- InGaZnO₄ (amorphous, quench rate = 3 K/ps), O atom (bonded to 1 In, 1 Ga and 1 Zn; to 1 In, 2 Ga and 1 Zn without the defect; 2.71 Å from the defect) at interstitial H (charge -1; as a hydroxyl; nearest metals Ga at 2.4 Å, Ga at 2.5 Å, Zn at 2.5 Å, Ga at 2.6 Å and In at 2.7 Å): HSE06 on r²SCAN geometries (remark: such values missed their lab check; a learned potential made the glass; metals trap two of the electrons, and in HSE06 such forms are almost never as stable as charge +1; includes a lasting rearrangement of the glass) quadrupole coupling C_Q of ¹⁷O 4.74 MHz